Formula & Space group & System & Functional & Remark & Result \\
\hline
niobium vanadium telluride Nb3VTe8 & - & sheet & WC & not the ground state & electronic DOS in a window of about ±0.4 eV centered on the Fermi energy 0.582 states/eV per atom; spin polarisation near the Fermi level 3.37 %; maximum local spin moment 1.606 μ_B \\
monoclinic niobium molybdenum arsenide NbMo3As6 & Cm, monoclinic & neutral Mo vacancy defect (next to 6 As, 3 Mo and 2 Nb), cell size N_atoms = 30 & r²SCAN & - & electronic DOS in a window of about ±0.4 eV centered on the Fermi energy 0.402 states/eV per atom \\